Computed values

Compound; Symmetry; System; Functional; Remark; Result
t-HfO2 (101) slab in vacuum (P42/nmc, 6 cation layers); -; indexed on a 3.6 × 3.6 × 5.2 Å cell, bare, doped with 1 N for O and 1 F for O per 45 Å² cell, dopants in the second cation layer; r²SCAN on r²SCAN+rVV10 geometries; "the same calculation in r2SCAN+rVV10 missed its lab check; includes the doped film's leaving its phase; the doped film is only metastable with the dopants in the middle"; energy of segregation from the center of the slab (negative if exothermic) -1.277 eV per N
a free-standing (100) film of 5 cation layers cut from polar orthorhombic (Pca21) ZrO2; -; polar axis c, bare; r²SCAN+rVV10; not checked against measurements; bulk energy difference ΔE, parent phase minus monoclinic (P21/c) phase 34.8 meV per cation
amorphous In-Ga-Zn-O (In:Ga:Zn = 1:1:4); -; "Ga atom (bonded to 4 O; 3.80 Å from the defect) at interstitial H (charge -1; as a hydroxyl; nearest metals Zn at 2.5 Å, Zn at 2.6 Å, In at 2.7 Å, In at 2.8 Å and Zn at 2.9 Å)"; r2SCAN; "not checked against measurements; a learned potential made the glass; it may ionize in a larger cell; metals trap two of the electrons, and in HSE06 such forms are almost never as stable as charge +1; without the cell's charged background, about 0.2 eV higher per unit of positive charge; with the core hole its sign may differ"; "Ga 1s XPS binding energy shift (initial-state approximation) referenced to the mean of all Ga sites in the defect-free film -0.16 eV; Ga 1s binding energy shift without final-state effects, relative to the same atom in the absence of the defect 0.00 eV"
PtSi; Pnma, No. 62; freestanding NW (wire axis ∥ [010], D = 0.57 nm), 6 atoms per unit cell, composition Pt3Si3; RPBE on rescaled r²SCAN geometries; "not checked against measurements; run without spin, though it may be magnetic"; "energy per atom relative to the bulk crystal at 0 K 0.818 eV per atom; excess energy normalized by the nominal surface area at 0 K 1.20 J/m2"